Computed values

Compound, Symmetry, System, Theory, Softest optical mode frequency at q = 0 (negative if unstable) [cm⁻¹]
HfSnSSe3, P3m1, -, PBE+D3(BJ), 23.11
ordered In0.5Ga0.5As0.5Sb0.5, R3m, "biaxially strained by +3.6% in the (0001) plane, cell otherwise fixed", PBE, 43.31
ordered Cd0.5Hg0.5Te, P-4m2, -, SevenNet-0+D3(BJ) (machine-learned potential), 19.24
Cs4SnS4, P-43m, -, PBE, 26.41
2H-copper(I) gallium oxide, P63/mmc, "biaxial ε_∥ = +0.8%, (0001) plane", AM05, 42.64
CsCr2P2, I4/mmm, -, PBEsol, 62.75
moly disulfide (MoS2), -, "nanosheet, uniaxial Δa/a_0 = -1%, with a the shortest lattice vector", REBO (force field), 282.4
GdLaO3, P3m1, -, SevenNet-0 (machine-learned potential), 91.85
tetragonal lead(II) titanate, P4mm, uniaxial [100] strain of -3%, PET-OMAD-S (machine-learned potential), 97.38
rock-salt SiC, Fm-3m, "+3% biaxial strain in the (001) plane, other dimensions held", PBEsol, 244.5
CaMg2As2, P-3m1, "biaxial ε_∥ = +1.6%, (0001) plane", PET-OMat-S+D3(BJ) (machine-learned potential), 110.2
ordered MgS0.5Se0.5, R-3m, "biaxial ε_∥ = -1.2%, (11-20) plane", PBEsol+D3(BJ), 151.8